Simulation summary

pristine W(110), surface W atom (bonded to 10 W, and to N of the adsorbate; 0.1 Å above the adsorbate-free surface's top heavy atom; one of 2 alike) beside intact adsorbed N2, coverage 0.88 × 10¹⁴ cm⁻²; r²SCAN ΔSCF on r²SCAN+rVV10 geometries (remark: its lab check passed, but had no case like this); core-level W 4f7/2 binding energy (from the Fermi level, calibrated to one measured line) 31.48 eV; core-level W 4f7/2 binding-energy shift (relative to the substrate's own line) 0.09 eV; initial-state part of the W 4f7/2 shift (relative to the substrate's own line) 0.22 eV; final-state (screening) part of the W 4f7/2 shift (relative to the substrate's own line) -0.13 eV